| compound | symmetry | system | theory | remark | result |
|---|---|---|---|---|---|
| gaseous Si(tBu)F3 | - | name: (tert-butyl)trifluorosilane | G0W0@ωB97X-D3(BJ)//ωB97X-D3(BJ) | - | binding energy of occupied level 7 (counted from the highest, with levels of like energy grouped) 16.0 eV; binding energy of occupied level 8 (counted from the highest, with levels of like energy grouped) 16.5 eV; binding energy of occupied level 9 (counted from the highest, with levels of like energy grouped) 17.3 eV; binding energy of occupied level 10 (counted from the highest, with levels of like energy grouped) 18.0 eV; binding energy of occupied level 11 (counted from the highest, with levels of like energy grouped) 18.9 eV |
| gas-phase ion-pair formation e⁻ + InCp3 → InCp2⁺ (rearranged) + Cp⁻ + e⁻ | - | - | PBE0-D3(BJ)//ωB97X-D3(BJ) | not checked against measurements | thermochemical threshold energy at 0 K 6.51 eV |
| ZrCp(NMe2)3 adsorbed on hydroxylated monoclinic ZrO2(-111), with 4.5 bridging OH per nm² | - | coverage 0.75 per nm², intact | r²SCAN+rVV10 | partly dissociated, with a bond stretched by over 18%; a bond of the surface opens | net Bader charge on the adsorbate 0.05 e; vacuum level shift on adsorption 0.15 eV |
| (100) surface of copper, initially bare, with 7.9 chlorine atoms added per square nanometer | - | recoil ejection of CuCl from the surface, kick along the outward normal to the group CuCl as a whole with ligands that it shared with its neighbours, which has 8 Cu-Cu, 1 Cu-Cl and 3 Cl-Cu bonds to the surface and whose Cu lies 1.66 Å below the highest atom, 1.01 nm² cell at 0 K, one trajectory after a recoil of 6.533 eV | r²SCAN molecular dynamics | - | rise of the CuCl (at 129.41 fs) 3.55 Å; rise of the CuCl (at 154.88 fs) 4.06 Å; rise of the CuCl (at 179.69 fs) 4.51 Å; rise of the CuCl (at 212.71 fs) 5.00 Å; rise of the CuCl (at 257.17 fs) 5.54 Å |
| tetragonal SrTiO3 | - | ruthenium atom occupying a titanium lattice site (Ru_Ti), net spin 2 μB at charge 0 and 1 μB at charge -1 | r²SCAN + one-dimensional multiphonon theory with HSE06 coupling | depends on the cell's size; may include a distortion of the host itself; from an extrapolated curve; other routes probably dominate; such values missed their lab check badly, and real capture can be far faster | direct multiphonon capture cross-section at 300 K (hole capture at charge -1) 4.2e-19 cm² |
| amorphous phase of In-Ga-Zn-O with 3:2:1 cation stoichiometry | - | In atom (with a share of the trapped electrons; neighbours O at 2.12, 2.21, 2.22 and 2.34 Å; H at 2.11 Å; nearest metal Ga at 2.53 Å; 1.82 Å from the defect) at an O vacancy holding one H (charge -1; as H on metal; the missing O was bonded to 2 In and 1 Ga; nearest metals Ga at 1.7 Å, In at 1.8 Å, In at 2.2 Å, Ga at 3.1 Å and Ga at 3.4 Å) | LAK ΔSCF on r²SCAN geometries | not checked against measurements; a learned potential made the glass; it may ionize in a larger cell; metals trap two of the electrons, and in HSE06 such forms are almost never as stable as charge +1; without the cell's charged background, about 0.2 eV higher per unit of positive charge | core-level In 3d binding-energy shift (relative to its element's mean in the defect-free film) -0.51 eV |
| HfC | Fm-3m | Mn on C's site, rich limits set by the pure elements or spontaneous vacancies, ignoring other compounds | PBEsol on r²SCAN geometries | not checked against measurements | solution energy (Hf-rich, Mn from bulk Mn) 5.23 eV; solution energy (C-rich, Mn from bulk Mn) 6.45 eV |
| a-In-Zn-O (cation ratio In:Zn = 1:3) | - | In atom (bonded to 5 O; 3.80 Å from the defect) at interstitial H (charge -1; as H on metal; nearest metals Zn at 1.7 Å, In at 1.9 Å, Zn at 2.2 Å, In at 2.5 Å and Zn at 2.9 Å) | DFT (r2SCAN) | not checked against measurements; a learned potential made the glass; usually not the lowest form at this charge; without the cell's charged background, about 0.2 eV higher per unit of positive charge; with the core hole its sign may differ | initial-state In 1s binding-energy shift (relative to its element's mean in the defect-free film) -0.03 eV; initial-state In 1s binding-energy shift (relative to the same atom without the defect) -0.13 eV |
| amorphous phase of In-Ga-Zn-O with 1:4:1 cation stoichiometry | - | O atom (bonded to 1 In and 2 Ga; 3.15 Å from the defect) at an O vacancy holding two H (charge +2; as one H on metal and a hydroxyl; the missing O was bonded to 2 Ga and 1 Zn; nearest metals Ga at 1.8 Å, Ga at 1.9 Å, Zn at 2.6 Å, Ga at 2.9 Å and Ga at 3.7 Å) | LAK on r²SCAN geometries | such values missed their lab check; a learned potential made the glass | quadrupole coupling C_Q of ¹⁷O 3.90 MHz |
| Mo | Im-3m, #229 | ordered substitutional alloy with Sb occupying 1/16 of the Mo sites, neutral Mo15Sb cell of symmetry Pm-3m, in tension along [100], other stresses relaxed | DFT (r2SCAN) | - | transverse strain (perpendicular to the load and to [010], at 13.7% tensile strain) -4.1 %; transverse strain (perpendicular to the load and to [010], at 15% tensile strain) -4.6 %; transverse strain (perpendicular to the load and to [010], at 17.5% tensile strain) -5.6 % |
| monoclinic Ga2O3 | - | gold atom occupying a gallium lattice site (Au_Ga), on the Ga site with 6 O neighbours at a mean 2.00 Å, net spin 0 μB at charge 0 and 1 μB at charge -1 | HISS | - | mass-weighted displacement ΔQ between the charge states (0/-1) 2.58 amu^½ Å; largest displacement of an atom between the charge states (0/-1) 0.22 Å |
| originally bare monoclinic HfO2(-111) on which O has been replaced by 2 Br at 0.8 per nm² | - | recoil ejection of HfBr2 from the surface, kick along the outward normal to the group HfBr2 as a whole with ligands that it shared with its neighbours, which has 5 Hf-O and 3 Br-Hf bonds to the surface and whose Hf lies 1.98 Å below the highest atom, 1.31 nm² cell at 0 K | DFT (r2SCAN) | on a coarse k-mesh that may miss the band edges | calculated band gap of the slab (before the kick) 4.20 eV |
| first intermediate of Zr–O bond scission in Zr(OH)3-OZr(OH)3 (ZrO2 cluster model) by aqueous HF2⁻ | - | 4 further explicit waters, etchant at 1 mol/L, a path on which the metal first binds the new group; at this point: with the bond whole and a new group other than water on the metal | B3LYP-D4/C-PCM | - | Zr-O distance (bond to the leaving group) 2.221 Å; Zr-F distance (new bond) 2.037 Å; angle between the new bond and the bond to the leaving group 84 degrees |
| H2 on clean Ni(111) | - | coverage 1.20 per nm², reacted: split into 2 × H (on Ni), 1 H-H bond opened | rev-vdW-DF2 | the same calculation in r2SCAN+rVV10 missed its lab check; other products may be lower | reactive adsorption energy from the gas (negative if exothermic) -1.04 eV |
| a-In-Ga-O (cation ratio In:Ga = 1:5) | - | Ga atom (bonded to 4 O at 1.79 to 1.93 Å), defect-free, quenched sample 5 | LAK on r²SCAN geometries | such values missed their lab check; a learned potential made the glass | quadrupole coupling C_Q of ⁷¹Ga -27.1 MHz |
| vapor-phase reaction of CoCl2(TMEDA) with SiH(CH3)3 to form CoHCl(TMEDA) and SiCl(CH3)3 | - | tmeda: tetramethylethylenediamine | ωB97M-V//ωB97X-D3(BJ) | not checked against measurements | activation enthalpy at 298 K (from separated reactants, quartet path) 97.3 kJ/mol |
| surface reaction Co(PF3)3_ads → Co(PF3)2_ads + PF3_ads at the Co/Si-terminated (110) surface of CoSi2 | - | - | RPBE//rev-vdW-DF2 | - | activation barrier from the adsorbed reactant 0.87 eV |
| Cu occupying an Al site at the coincidence-site-lattice Σ7 (321)[-111] symmetric tilt boundary in CsCl-type RuAl | - | one solute atom per 1.00 nm² | DFT (PBEsol) | not checked against measurements | Rice-Wang change in the work of separation per solute atom (negative if embrittling) (solute at its most stable site on either fracture surface) -0.05 eV |
| uncovered (111) face of palladium | - | Cl atom (in Cl4Mo; bonded to Mo, and to Pd of the surface; one of 4 alike) of the adsorbed product of the step MoCl5 → MoCl4* + Cl*, coverage 0.95 per nm² | PBEsol ΔSCF on r²SCAN+rVV10 geometries | not checked against measurements; may be in another magnetic state; the product may have lower forms | core-level Cl 2p3/2 binding-energy shift (relative to Cl bonded to H in gaseous HCl, after adding the adsorbate-free surface's work function) -3.96 eV |
| 4H-SiC | P63mc | vanadium (V, which isn't a vacancy) on Si's site next to a vacancy of Si, on the hexagonal site of Si and the quasi-cubic site of Si, net spin 1 μB at charge -2 and 0 μB at charge -3 | HISS + one-dimensional multiphonon theory with HSE06 coupling | the spin is unsure; a lower electronic state was found; may be a broken-symmetry spin state; such values missed their lab check badly, and real capture can be far faster | direct multiphonon capture cross-section at 300 K (electron capture at charge -2) 9.6e-22 cm² |
| Ta | Im-3m | Y on Ta's site at the ⟨100⟩ edge dislocation, Burgers vector ⟨100⟩, line along ⟨011⟩, glide plane (011), one defect per 9.3 Å of line | DFT (PBEsol) | - | distance from Y to its nearest atom (in the bulk) 2.94 Å; Löwdin charge of Y (in the bulk) -0.34 e |
| anatase (TiO2) | - | pair made of an aluminum atom occupying a titanium lattice site and a nitrogen atom occupying an oxygen lattice site (Al_Ti–N_O), charge +1, spin 1/2, about Cs symmetry, nucleus: Al with 4 O at 1.77 to 1.89 Å and 1 N at 1.88 Å, part of the defect, 1.88 Å from the atom with the most spin | PBEsol on HSE06 geometries | - | quadrupole coupling eQVzz/h of ²⁷Al -7.81 MHz; net spin on the atom (in its Voronoi cell) -0.001 electrons |
| aqueous conversion of [Co(C2H4NO2)3]⁻ (octahedral, quartet, ligand bound by 3 amine N and 3 carboxyl O) to [Co(C2H4NO2)3(H2O)]⁻ (octahedral, quartet, ligand bound by 3 amine N and 2 carboxyl O) | - | balanced by liquid water; ligand, in any protonation state: glycinate | r²SCAN-D4/SMD//B3LYP-D4 with no outer waters | not checked against measurements | standard Gibbs energy change at 25 °C 24.7 kJ/mol |
| amorphous In-Zn oxide (In:Zn = 2:1) | - | O atom (bonded to 3 In; to 4 In without the defect; 2.61 Å from the defect) at an O vacancy (charge +2; the missing O was bonded to 4 In; nearest metals In at 2.3 Å, In at 2.4 Å, In at 2.5 Å, In at 2.8 Å and Zn at 3.4 Å) | DFT (r2SCAN) | such values missed their lab check; a learned potential made the glass | quadrupole coupling C_Q of ¹⁷O 4.13 MHz; field-gradient asymmetry η 0.39 |